| Crystal | Symmetry | System | Functional | Result |
|---|---|---|---|---|
| B4Hf5Pt15Ru8 | No. 187 | (0001) surface, slab: large | learned potential, on a structure that it relaxed and DFT didn't | MLIP adsorption energy of C (MLIP-relaxed structure, no DFT relaxation) 2.40 eV; MLIP adsorption energy of O (MLIP-relaxed structure, no DFT relaxation) 0.22 eV; ΔE_C* − ΔE_O* (ML potential, geometry relaxed by the same potential and not by DFT) 2.18 eV |
| NiRhGe2 | Pmn21 | (101) surface, slab: large | learned potential, on a structure that it relaxed and DFT didn't | MLIP adsorption energy of C (MLIP-relaxed structure, no DFT relaxation) 3.21 eV; E_ads of CH3 (MLIP energy and geometry, no DFT relaxation) 0.08 eV; MLIP adsorption energy of C relative to that of CH3 (MLIP-relaxed structure, no DFT relaxation) 3.14 eV |